(11-20) PdMnS2 surface (space group #166), 7.8 Å slab by PBEsol => work function 5.17 eV